Within DFT-PBEsol, a single Ge adatom on bare MgO(100) (remark: not checked against measurements) is found to have an E_ads (vs. isolated atom, negative = bound) of -1.725 eV. Within PBEsol on rescaled r2SCAN geometries, a substrate-free layer, 1.42 nm thick, parallel to the (001) plane of tetragonal Os2Al3 [I4/mmm, tetragonal] (10 atomic planes, both surfaces ending in Al 1.26 Å above the adjacent Os plane as cut) (remark: this method missed its lab check on elements' work functions) is found to have a workfunction ϕ of 3.30 eV. The point defect Pb(Zn) in sphalerite (zinc sulfide) (most stable geometry for each charge state) was studied in DFT-r2SCAN (remark: not checked against measurements), where its isotropic elastic dipole in charge state 0 (positive for lattice expansion) equals 11.8 eV. Within PBEsol on HSE06 geometries, Fe(Ga)–Ca(Ga) in beta-gallium oxide (charge -1, spin 5/2, on the Ga site with 6 O at a mean 2.00 Å and the Ga site with 6 O at a mean 2.00 Å, about C1 symmetry, nucleus: Ga with 4 O at 1.80 to 1.86 Å, 3.33 Å from the atom with the most spin) is found to have a ⁶⁹Ga quadrupolar coupling constant C_Q of -13.9 MHz and a site spin magnetisation (Voronoi-cell integration) of 0.017 electrons. Within PBEsol ΔSCF on HSE06 geometries, a Si atom (bonded to 3 Si at 2.34 to 2.39 Å; 0.0 Å from the defect's centre; 0.8 Å into the Si from the interface) at a Si dangling bond (backed by three Si, a centre of the Pb family) (charge -1; 0.8 Å into the Si from the interface) in a stack of (001)Si/SiO2 structure (remark: atoms' shifts narrowly missed their lab check; one small model of the interface; the frozen core made Si's shifts 12% too large in test molecules) is found to have a Si 2p core-level shift relative to the mean binding energy inside defect-free Si of -1.10 eV, an initial-state term of the Si 2p XPS chemical shift, measured from the mean peak position within the Si layer of the defect-free model of -1.15 eV and a screening contribution to the Si 2p binding-energy shift with respect to the average inside the silicon without the defect of 0.05 eV. inward diffusion of H at the Mo(111) surface (the most weakly bound atom of an adsorbed layer of 15.5 H atoms/nm² (8 per cell), with the others left on the surface, from its most stable site on the surface to that up to 2.15 Å deep, no tunneling) was studied in rev-vdW-DF2 + harmonic transition-state theory (remark: not checked against measurements; a lower route may have been missed; rough, as the saddle is mainly a motion of other atoms), where its common logarithm of the first-order rate constant (s⁻¹) at 200 °C equals 3.1, its common logarithm of the first-order rate constant (s⁻¹) at 300 °C equals 4.9 and its common logarithm of the first-order rate constant (s⁻¹) at 400 °C equals 6.1. Within transition-state theory with Eckart tunneling on r2SCAN-D4//ωB97X-D3(BJ), the gas-phase reaction NH3 + SiCl(OSiH3)3 → HCl + Si(NH2)(OSiH3)3 (second reactant: a molecular model of a chloride; surface modeled: silica) (remark: not checked against measurements) is found to have a base-10 logarithm of the limiting high-pressure rate constant k_∞ in cm³ molecule⁻¹ s⁻¹ at 100 °C of -20.1, a base-10 logarithm of the limiting high-pressure rate constant k_∞ in cm³ molecule⁻¹ s⁻¹ at 200 °C of -18.9, a base-10 logarithm of the limiting high-pressure rate constant k_∞ in cm³ molecule⁻¹ s⁻¹ at 300 °C of -18.0 and a base-10 logarithm of the limiting high-pressure rate constant k_∞ in cm³ molecule⁻¹ s⁻¹ at 400 °C of -17.4. The point defect Vac(O) in tetragonal zirconium silicate [I4_1/amd, tetragonal] (N↑ − N↓ equivalent to 0 μB at q = +2 and 1 μB at q = +1) was studied in HISS (remark: one charge is never the lowest (negative U); other motions may carry the capture; one vibration describes it poorly; such barriers missed their lab check, and real ones can be far lower), where its Marcus barrier for electron capture in charge state +2 equals 0.05 eV.